[r2SCAN+rVV10] initially bare GaAs(110), after adsorbing 11.8 Cl per nm², 1.35 nm² cell (remark: a rebuilt layer, which a real surface needn't reach; from a provisional projection): mean ICOHP of the intact back bonds to As before the modification (lifted surface Ga bonded to 3 Cl of the added atoms) = -5.55 eV, mean ICOHP of the intact back bonds to As after the modification (lifted surface Ga bonded to 3 Cl of the added atoms) = -5.17 eV